HSE06 (relaxed in HSE06) + transition-state theory with r2SCAN prefactors predicts that an O vacancy in amorphous InGaZnO4 of low density (5.53 g/cm³) (mean over samples) (remark: a learned potential made the glass; not checked against measurements) has a log10 of the defect's diffusivity in cm²/s (at 100 °C, Fermi level at the conduction band minimum, with trapping at charge 0) of -22.4, a log10 of the defect's diffusivity in cm²/s (at 200 °C, Fermi level at the conduction band minimum, with trapping at charge 0) of -18.0, a log10 of the defect's diffusivity in cm²/s (at 300 °C, Fermi level at the conduction band minimum, with trapping at charge 0) of -15.1 and a log10 of the defect's diffusivity in cm²/s (at 400 °C, Fermi level at the conduction band minimum, with trapping at charge 0) of -13.0.